Calculated properties

At the PET-OMAD-S (machine-learned potential) level, CsBe$_4$As$_3$ (P4/mmm, No. 123) (remark: without LO-TO splitting) shows a highest optical phonon frequency at Γ of 534 cm⁻¹.